Simulation summary

HSE06+rVV10 on r2SCAN+rVV10 geometries predicts that Pd single atom + V_S(top) in free-standing 1H-MoS₂ monolayer (relaxed adsorption geometry, approach from above, periodic sheet of 80 atoms) has an ε_HOMO relative to E_vac on the atom's side of -6.30 eV and a LUMO energy referenced to vacuum at the atom-bearing face of -4.31 eV.
HSE06+rVV10 on r2SCAN+rVV10 geometries gives one Pt atom on free-standing monolayer 1H-MoSe2 with two neighbouring empty Se columns (where it lands, in a periodic sheet of 77 atoms) an ε_HOMO relative to E_vac on the atom's side of -5.63 eV and a LUMO energy referenced to vacuum at the atom-bearing face of -4.68 eV.
r2SCAN+rVV10 gives one Pt atom on a perfect, vacancy-free 1H-MoS₂ ML sheet (freestanding) (adsorbed state, 81-atom supercell of the sheet) an ε_HOMO relative to E_vac on the atom's side of -5.84 eV and a LUMO energy referenced to vacuum at the atom-bearing face of -4.25 eV.
HSE06+rVV10 on r2SCAN+rVV10 geometries gives one Ni atom on free-standing monolayer 1H-MoSe2 with two neighbouring empty Se columns (where it lands, in a periodic sheet of 77 atoms) an ε_HOMO relative to E_vac on the atom's side of -5.68 eV and a LUMO energy referenced to vacuum at the atom-bearing face of -4.57 eV.
r2SCAN+rVV10 gives one Ru atom on free-standing monolayer 1T-PtS2 with two S vacancies, one in each face and as close as they can be (where it lands, in a periodic sheet of 46 atoms) an ε_HOMO relative to E_vac on the atom's side of -5.53 eV and a LUMO energy referenced to vacuum at the atom-bearing face of -4.83 eV.
HSE06+rVV10 on r2SCAN+rVV10 geometries gives one Ru atom on a perfect, vacancy-free 1H-WS₂ ML sheet (freestanding) (adsorbed state, 81-atom supercell of the sheet) an ε_HOMO relative to E_vac on the atom's side of -5.26 eV and a LUMO energy referenced to vacuum at the atom-bearing face of -3.90 eV.
HSE06+rVV10 on r2SCAN+rVV10 geometries gives one nickel atom on a suspended hexagonal BN single layer with a four-atom nanopore centred on a missing N site, its three neighbours also missing (adsorbed state, 68-atom supercell of the sheet) an ε_HOMO relative to E_vac on the atom's side of -6.52 eV and a LUMO energy referenced to vacuum at the atom-bearing face of -5.00 eV.
r2SCAN+rVV10 predicts that isolated K atom on substrate-free 1H-MoS₂ single layer with a same-side S vacancy pair on nearest-neighbour sites of the upper face (relaxed adsorption geometry, approach from above, periodic sheet of 79 atoms) has an ε_HOMO relative to E_vac on the atom's side of -4.66 eV and a LUMO energy referenced to vacuum at the atom-bearing face of -4.20 eV.
r2SCAN+rVV10 predicts that Sn adatom on a free-standing 1H-WS₂ monolayer with a V_S2 column vacancy (top and bottom S of the same column missing) (adsorbed state, 79-atom supercell of the sheet) has an ε_HOMO relative to E_vac on the atom's side of -5.24 eV and a LUMO energy referenced to vacuum at the atom-bearing face of -4.67 eV.
r2SCAN+rVV10 predicts that single Fe atom on defective monolayer h-BN (free-standing, single B vacancy) (adsorbed state, 71-atom supercell of the sheet) has an ε_HOMO relative to E_vac on the atom's side of -5.14 eV and a LUMO energy referenced to vacuum at the atom-bearing face of -3.52 eV.
r2SCAN+rVV10 gives single lithium adatom on suspended monolayer ZrS₂ (1T polytype) without defects (adsorbed state, 48-atom supercell of the sheet) (remark: the spin state depends on the k-mesh) an ε_HOMO relative to E_vac on the atom's side of -4.92 eV and a LUMO energy referenced to vacuum at the atom-bearing face of -4.84 eV.
r2SCAN+rVV10 predicts that one Sb atom on free-standing monolayer 1H-MoS2 with Nb in place of one Mo (where it lands, in a periodic sheet of 81 atoms) has an ε_HOMO relative to E_vac on the atom's side of -5.71 eV and a LUMO energy referenced to vacuum at the atom-bearing face of -4.60 eV.
r2SCAN+rVV10 predicts that one Cr atom on free-standing monolayer 1H-WSe2 with a vacancy of one W and three of its Se neighbours (cut from the upper face) (where it lands from above, in a periodic sheet of 77 atoms) has an ε_HOMO relative to E_vac on the atom's side of -5.28 eV and a LUMO energy referenced to vacuum at the atom-bearing face of -4.88 eV.
HSE06+rVV10 on r2SCAN+rVV10 geometries gives one W atom on free-standing monolayer 1T-PtS2 with one S vacancy in the upper face (where it lands from above, in a periodic sheet of 47 atoms) an ε_HOMO relative to E_vac on the atom's side of -6.31 eV and a LUMO energy referenced to vacuum at the atom-bearing face of -4.68 eV.
r2SCAN+rVV10 gives one K atom on free-standing monolayer 1H-MoSe2 with O in place of one Se of the upper face (where it lands from above, in a periodic sheet of 81 atoms) (remark: the spin state depends on the k-mesh) an ε_HOMO relative to E_vac on the atom's side of -3.54 eV and a LUMO energy referenced to vacuum at the atom-bearing face of -3.45 eV.
HSE06+rVV10 on r2SCAN+rVV10 geometries gives lone potassium adatom on suspended monolayer 1H-WS₂ with one W vacancy and its entire first S coordination shell of six atoms also vacant (adsorbed state, 74-atom supercell of the sheet) an ε_HOMO relative to E_vac on the atom's side of -5.51 eV and a LUMO energy referenced to vacuum at the atom-bearing face of -4.74 eV.
r2SCAN+rVV10 gives single Zn atom on freestanding monolayer 1H-WS₂ with an O_S substitutional defect in the upper face (relaxed adsorption geometry, approach from above, periodic sheet of 81 atoms) an ε_HOMO relative to E_vac on the atom's side of -5.65 eV and a LUMO energy referenced to vacuum at the atom-bearing face of -4.10 eV.
r2SCAN+rVV10 predicts that Ag adatom on free-standing 1H-WS₂ monolayer with a W monovacancy (adsorbed state, 80-atom supercell of the sheet) has an ε_HOMO relative to E_vac on the atom's side of -5.37 eV and a LUMO energy referenced to vacuum at the atom-bearing face of -4.97 eV.
HSE06+rVV10 on r2SCAN+rVV10 geometries predicts that one cobalt atom on a suspended hexagonal BN single layer containing a double vacancy (adsorbed state, 70-atom supercell of the sheet) has an ε_HOMO relative to E_vac on the atom's side of -6.12 eV and a LUMO energy referenced to vacuum at the atom-bearing face of -3.29 eV.
r2SCAN+rVV10 predicts that single chromium adatom on suspended monolayer HfS₂ (1T polytype) without defects (adsorbed state, 48-atom supercell of the sheet) has an ε_HOMO relative to E_vac on the atom's side of -4.89 eV and a LUMO energy referenced to vacuum at the atom-bearing face of -4.79 eV.
r2SCAN+rVV10 predicts that Sb adatom on freestanding h-BN (monolayer) with a four-atom pore, made by removing one N and its three neighbours, with all 6 rim atoms replaced by O (adsorbed state, 68-atom supercell of the sheet) has an ε_HOMO relative to E_vac on the atom's side of -5.06 eV and a LUMO energy referenced to vacuum at the atom-bearing face of -2.60 eV.
HSE06+rVV10 on r2SCAN+rVV10 geometries predicts that Bi single atom + V_Te(top) in free-standing 1H-MoTe₂ monolayer (relaxed adsorption geometry, approach from above, periodic sheet of 62 atoms) has an ε_HOMO relative to E_vac on the atom's side of -5.26 eV and a LUMO energy referenced to vacuum at the atom-bearing face of -4.72 eV.
r2SCAN+rVV10 predicts that Bi adatom on a free-standing 1H-WSe₂ monolayer with a V_Se2 column vacancy (top and bottom Se of the same column missing) (adsorbed state, 79-atom supercell of the sheet) has an ε_HOMO relative to E_vac on the atom's side of -5.05 eV and a LUMO energy referenced to vacuum at the atom-bearing face of -4.71 eV.
r2SCAN+rVV10 predicts that single Sn atom on freestanding monolayer 1H-WSe₂ with an O_Se substitutional defect in the upper face (relaxed adsorption geometry, approach from above, periodic sheet of 81 atoms) has an ε_HOMO relative to E_vac on the atom's side of -4.15 eV and a LUMO energy referenced to vacuum at the atom-bearing face of -3.68 eV.